{"formula": "Ag4Zn", "sg": "I4/m", "xc": "DFT-r2SCAN", "Ag 4d PDOS per atom integrated over occupied states": 9.9, "DOS-weighted average of E − EF over occupied Ag 4d states [eV]": -4.96, "Zn 3d PDOS per atom integrated over occupied states": 10, "DOS-weighted average of E − EF over occupied Zn 3d states [eV]": -7.67}
{"formula": "Na4MnO4", "sg": "P-1, no. 2", "xc": "r²SCAN+U", "m*_DOS (electrons) [m0]": 2.1, "300 K effective density of conduction-band states NC [cm^-3]": 7.5e+19, "E(next same-spin CB) − E(lowest CB) [eV]": 0.11, "energy of the opposite-spin conduction band minimum above the CBM [eV]": 1.09, "hole effective mass [m0]": 3.3, "DOS effective mass m*_DOS (holes) [m0]": 3.2}
{"formula": "CoSnF4", "sg": "C2, no. 5", "xc": "DFT-HSE06", "computed smallest valence-to-conduction band separation at the same k-point [eV]": 4.29, "computed energy gap including spin-orbit interaction [eV]": 4.17}
{"formula": "Ba3SnS4", "sg": "Pm-3m, no. 221", "xc": "r²SCAN+rVV10", "effective mass of electrons [m0]": 0.26}
{"formula": "LiMnInCl4", "sg": "P21/m", "xc": "r²SCAN+U+rVV10", "computed band-gap energy [eV]": 3.8}
{"formula": "Eu3Mn2CmO8", "sg": "Amm2, no. 38", "xc": "r²SCAN+U", "remark": "Two compounds that might be among its lowest competing phases, EuMn2CmO6 (structure by analogy, space group Pmc2_1, with 20 atoms in its primitive cell) and Eu5Cm11O24 (structure by analogy, space group P1, with 40 atoms in its primitive cell), went uncalculated, so the energy above the hull may be too low", "E_above_hull [meV/atom]": 17}
{"formula": "La3Sc", "sg": "C2/m", "xc": "DFT-r2SCAN", "shortest La–La distance [Å]": 3.46, "shortest La–Sc bond length [Å]": 3.56}
{"formula": "Sr2MnPt7P3", "sg": "I-4m2, no. 119", "xc": "DFT-r2SCAN", "magnetic moment at the Mn site [μ_B]": 4.29}
{"formula": "YV6Ge6", "sg": "Immm, no. 71", "xc": "DFT-r2SCAN", "unscreened free-carrier plasma energy ħω_p [eV]": 2.43, "lowest of the three principal unscreened plasma energies [eV]": 1.93, "lowest-energy plasmon [eV]": 18.90, "solar absorptance αs (opaque) [%]": 47, "VLT (10 nm film) [%]": 28, "spectral width of the hyperbolic regime [eV]": 0.00}
{"formula": "BeGaAlSe4", "sg": "I-4, no. 82", "xc": "DFT-HSE06", "computed band-gap energy [eV]": 3.2}
{"formula": "Mg5Rh6Sb", "sg": "Immm, no. 71", "xc": "DFT-r2SCAN", "formation enthalpy [eV per atom]": -0.6}
{"formula": "C9H15N3O6S", "sg": "P-1, no. 2", "xc": "r²SCAN+rVV10 shifted to the HSE06 gap", "refractive index for 589 nm light polarised at an angle of 51° to the b-axis": 1.59, "refractive index for 589 nm light polarised at an angle of 41° to the b-axis": 1.91, "n (λ = 589 nm, E at 37° to c)": 1.97}